DFT results

AgAuCaGeS₂Se₂ (space group C2, #5) / PET-MAD-S 1.6 (machine-learned potential) (remark: doubtful: the cell and its end members may not have kept one structure) / energy of mixing from CaAu2GeS2Se2 and CaAg2GeS2Se2 in the C2 structure 6.541 meV/atom